Calculated properties

Task: estimate the M11 result for stannite-type Ag2ZnSnS4.
Answer: calculated band gap 5.95 eV

Task: estimate the DFT (PBEsol) result for CaAl2O4 in P21/m.
Answer: calculated band gap 5.10 eV